Simulation summary

## matlockite-type barium fluoride chloride (space group #129)
DFT-HSE06 results
theoretical min. direct gap: 6.84 eV
crystal density: 4.50 g cm⁻³
energy above the lowest-energy combination of other phases: -40 meV per atom
experimental value: density = 4.51 g/cm³ (tetragonal, 291 K)

## Ba2PbTiO6 (barium lead titanium oxide) (space group #38)
DFT-HSE06 results
theoretical min. direct gap: 2.58 eV
crystal density: 7.19 g cm⁻³
energy above the lowest-energy combination of other phases: 14 meV per atom

## TaOCl2 (tantalum oxydichloride) (space group #191)
DFT-HSE06 results
theoretical min. direct gap: 1.53 eV

## ZrSeS (space group P21/m)
DFT-HSE06 results
theoretical min. direct gap: 1.50 eV